Calculated properties

Task: estimate the DFT-LDA result for In3AlAs4 in Cm (P1 order with 46% unlike pairs) (remark: doubtful: it includes the strain energy of another functional's geometry).
Answer: energy relative to the Cm ordering -4.072 meV/atom

Q: What does HSE06 hybrid DFT give for Y4N2STeSe in P-1 (P-1 order with 80% unlike pairs)?
A: The energy relative to the Cm ordering is 1.900 meV/atom.

Q: What does r2SCAN meta-GGA give for Cu2HgGeSe3Te in Amm2?
A: The energy relative to the Cm ordering is 6.883 meV/atom.

Task: estimate the r2SCAN meta-GGA result for Cu2CdSnSeTe3 in Aem2.
Answer: energy relative to the Cm ordering 1.664 meV/atom

Q: What does r2SCAN+D3(BJ)-ATM+SOC give for GaAlBSb3 in Cm (P1 order with 57% unlike pairs) (remark: doubtful: it includes the strain energy of another functional's geometry)?
A: The energy relative to the Cm ordering is 25.26 meV/atom.

Q: What does HSE06 hybrid DFT give for Pt10NiPd in C2/m (remark: doubtful: it includes the strain energy of another functional's geometry)?
A: The energy relative to the Cm ordering is -15.18 meV/atom.

Task: estimate the rev-vdW-DF2 result for Ga4SeS3 in C2/m (C2/m order with 44% unlike pairs).
Answer: energy relative to the Cm ordering -1.219 meV/atom

Q: What does r2SCANh give for Li2HgSiSe3Te in Cc (remark: doubtful: it includes the strain energy of another functional's geometry)?
A: The energy relative to the Cm ordering is -2.809 meV/atom.

Task: estimate the SOGGA11-X result for Na2CdSiSeS3 in P2 (remark: doubtful: it includes the strain energy of another functional's geometry).
Answer: energy relative to the Cm ordering -0.960 meV/atom

Q: What does PET-OMAD-S (machine-learned potential) give for Sc4AsTeSe3 in P-1 (P-1 order with 39% unlike pairs)?
A: The energy relative to the Cm ordering is -9.952 meV/atom.

Q: What does DFT (PBEsol) give for CaMgAg3AuIn2 in R-3m (remark: doubtful: the cells may differ in a second way, such as a distortion that only some of them made, so their differences needn't come from the stated change)?
A: The energy relative to the Cm ordering is -1.781 meV/atom.

Task: estimate the MS2 result for Al2SSeTe in P1 (P1 order with 52% unlike pairs) (remark: doubtful: it includes the strain energy of another functional's geometry).
Answer: energy relative to the Cm ordering -13.02 meV/atom